Within r2SCAN meta-GGA, phosphorus diffusion along the Σ5 (210)[001] symmetric tilt grain boundary in fcc rhodium (remark: this method missed its lab check) is found to have an activation energy for migration of the P–vacancy pair on Rh sites along [001] of 1.00 eV, an activation energy for migration of the P–vacancy pair on Rh sites along [1-20] of 1.47 eV, a P interstitial/interstitialcy migration energy, [001] direction of 1.35 eV and a P interstitial/interstitialcy migration energy, [1-20] direction of 1.65 eV.